We ran DFT-LDA on ordered W₀.₅Mo₀.₅ (Imma, #74) and found that its density of states within about 0.2 eV of the Fermi level is 0.537 states/eV per atom and its mean Fermi velocity is 7.124 10⁵ m/s.

When the (0001) surface of rh-In₂O₃ (7.4 Å film) is calculated with PBE+D3(BJ), the ionization potential is 6.4 eV. In experiments on In2O3 (Ia-3), the ionisation energy is 8.15 eV.